Calculated properties

When an O$_{N}$ center in Sr(SCN)$_{2}$ (space group C2/c, No. 15) is calculated with HSE06, the (+/0) donor level above the valence band is 2.54 eV, the (+/0) donor level below the conduction band is 2.47 eV, the (0/−) acceptor level above the valence band is 3.38 eV and the (0/−) acceptor level below the conduction band is 1.62 eV.

We ran HSE06 on Mg vacancy in orthorhombic MgSiN2 (space group Pna21) (remark: further charges may be stable) and found that its (−/2−) double acceptor level above the valence band is 1.71 eV and its (−/2−) double acceptor level below the conduction band is 3.82 eV.